Within r²SCAN, silicon diffusion along the (001) Σ5 twist boundary in fcc Al (remark: this method missed its lab check) is found to have an Em(Si_Al–V_Al) along [310] of 0.42 eV, an Em(Si_Al–V_Al) along [-130] of 0.36 eV, a diffusion barrier of the Si interstitial or interstitialcy along [310] of 0.55 eV and a diffusion barrier of the Si interstitial or interstitialcy along [-130] of 0.57 eV.